A Zn atom (bonded to 6 O; to 5 O without the defect; 2.80 Å from the defect) at interstitial H (charge -1; as a hydroxyl; nearest metals Zn at 2.4 Å, Zn at 2.5 Å, Ga at 2.6 Å, Ga at 2.7 Å and Zn at 2.7 Å) in a-GaZnO (Ga:Zn = 1:1) was studied in HSE06 on r2SCAN geometries (remark: such values missed their lab check; a learned potential made the glass; metals trap two of the electrons; includes a lasting rearrangement of the glass), where its ⁶⁷Zn quadrupole coupling constant (C_Q) equals -27.5 MHz. An O atom (bonded to Mo, and to Hf of the surface) of intact adsorbed MoO2Cl2 on hydroxylated (-111) facet of m-HfO2 bearing 2.3 terminal and 2.3 bridging OH groups plus 2.3 adsorbed H2O per nm² (surface coverage 0.76 nm⁻²) was studied in HSE06 ΔSCF on r2SCAN+rVV10 geometries (remark: not checked against measurements; a bond of the surface opens), where its O 1s core-level shift (CLS) from the line of O bound to Mo in gas-phase MoO2Cl2 equals -2.66 eV. The etch step (*Ge)(*Si)(*SiH)Ge(OH) + H2O(g) + H2O(g) → (*Si)(*SiH)Ge(OH)2 + *GeH + H2O(g) (H2O breaking the Ge-Ge back bond, with a second H2O as the proton's relay) on Si0.5Ge0.5(100)-(2×1), with one H on each dimer atom (at the Ge that starts bonded to O at 1.81, Si at 2.40, Si at 2.47 and Ge at 2.45 Å, whose 2.45 Å bond breaks, 1.22 nm² cell) was studied in HSE06-D3(BJ)//r2SCAN+rVV10 (remark: its k-points omit Γ, so the gap may be too wide; one random arrangement of the alloy), where its vacuum-referenced energy of the slab's lowest unoccupied state after reaction and desorption of any volatile product equals -3.28 eV. An ordered alloy with Se on 1 of 16 Mo sites in molybdenum (Mo) in Im-3m (Mo15Se cell in Pm-3m, no net charge) was studied in r2SCAN, where its average cell edge a reduced to the host unit cell equals 3.150 Å.